Task: estimate the DFT (PBEsol) result for CaFeS2O8 (C2/m).
Answer: net magnetic moment 0.33 μB/atom

Task: estimate the r²SCAN-L result for In2Al3P4As (R3m).
Answer: hole mass (harmonic mean over directions) 0.309 m_e

Task: estimate the PBEsol+DMFT result for HfFe4Pd (F-43m).
Answer: largest lasting moment of a d shell in the paramagnet 1.566 μB, largest instantaneous moment of a d shell 2.264 μB and mass enhancement of the quasiparticles 3.598

Task: estimate the r²SCAN+D3(BJ)-ATM result for Ti2AlAg (P4/mmm).
Answer: volume 16.2 Å³/atom

Q: What does DFT-LDA give for RbFe2As2 (I4/mmm) (remark: doubtful: it relaxed to a cell whose proportions differ from the given one's by over 8%)?
A: The net magnetic moment is 0.29 μB/atom.

Task: estimate the DFT (PBEsol) result for BaTiN2 (P4/nmm) (remark: doubtful).
Answer: static dielectric constant 41.1

Task: estimate the PET-MAD-S 1.6 (machine-learned potential) result for Sr4ZnIn (P4/mmm).
Answer: shear modulus (Hill average) 13.47 GPa, Young's modulus (Hill average) 32.21 GPa, elastic constant C11 37.44 GPa, elastic constant C12 6.32 GPa, elastic constant C13 10.79 GPa and elastic constant C33 28.40 GPa

Task: estimate the rVV10 result for MoO2I2 (C2/c) (P = 4 GPa).
Answer: density of states within about 0.2 eV of the Fermi level 0.193 states/eV per atom

Q: What does hybrid DFT (HSE06) give for fergusonite LuNbO4 (C2/c) (+0.8% uniaxial strain along [100])?
A: The theoretical smallest direct gap is 5.330 eV.

Q: What does hybrid DFT (HSE06) give for A15 Nb3Ir (remark: doubtful: it includes the strain energy of another functional's geometry)?
A: The formation energy is -0.58 eV/atom.

Task: estimate the rev-vdW-DF2 result for MoRu3Si2 (P4/mmm).
Answer: density of states within about 0.2 eV of the Fermi level 0.396 states/eV per atom

Q: What does hybrid DFT (HSE06) give for Mn6Ga2SnSi3 (Cmmm) (remark: doubtful: it relaxed to a cell whose proportions differ from the given one's by over 8%)?
A: The formation energy is 0.04 eV/atom.

Q: What does DFT (r2SCAN) give for Sn2GeSi5 (P3m1) (+1.6% equibiaxial strain in (0001), other strain components zero) (remark: without LO-TO splitting)?
A: The highest zone-center phonon frequency is 453 cm-1.

Q: What does DFT (r2SCAN) give for Sr2OPo (P4/nmm) (+4.5% shear strain between [001] and [110])?
A: The energy relative to the unstrained cell is 2.800 meV/atom and the shear stress is 0.708 GPa.

Task: estimate the DFT (r2SCAN) result for Sr2MnMgO2Se2 (Cm).
Answer: volume 21.5 Å³/atom

Q: What does GW (G0W0 from HSE06) give for wurtzite aluminium arsenide (+2.4% [0001] uniaxial strain)?
A: The theoretical band gap is 2.53 eV.
When unstrained AlAs (cubic, F-43m) is measured, the band gap is 2.16 eV (indirect).

Q: What does hybrid DFT (HSE06) give for Cd3Zn4Te7 (R3m)?
A: The theoretical band gap is 1.68 eV.

Q: What does rVV10 give for AgAuS (P21/m) (+2% biaxial strain parallel to (100))?
A: The energy relative to the unstrained cell is 3.330 meV/atom and the mean in-plane stress, positive in tension is 1.090 GPa.

Task: estimate the DFT (r2SCAN) result for BaSrPt2Ge6 (Amm2) (remark: doubtful: the k-mesh, or the interpolation on it, may be too coarse).
Answer: lattice constant a 6.430 Å and lattice constant b 6.471 Å

Q: What does rev-vdW-DF2 give for PtIr (Pmmn)?
A: The density of states within about 0.2 eV of the Fermi level is 1.172 states/eV per atom and the mean Fermi velocity is 3.888 10⁵ m/s.

Task: estimate the DFT (PBEsol) result for La4RuAu (Cmmm).
Answer: lowest optical phonon at the zone centre (negative if imaginary) -30.05 cm⁻¹

Task: estimate the r²SCAN+SOC result for CoPtSi (F-43m) (on the lattice of IrPtSi).
Answer: density of states within about 0.2 eV of the Fermi level 0.493 states/eV per atom, largest spin moment on one atom 0.590 μB and largest orbital moment on one atom, in size 0.005 μB

Task: estimate the SevenNet-l3i5 (machine-learned potential) result for delafossite ScCuO2 (R-3m).
Answer: formation energy -2.38 eV/atom

Task: estimate the DFT (r2SCAN) result for scheelite-type barium tungsten oxide (+1% biaxial strain parallel to (001)).
Answer: volume 17.0 Å³/atom